Calculated properties

| Compound | Functional | Remark | Dielectric constant κ (static) |
|---|---|---|---|
| a-Zn-Zr-Hf-O (cation ratio Zn:Zr:Hf = 50:30:20) | DFT (r2SCAN) | a learned potential made the glass | 18.2 |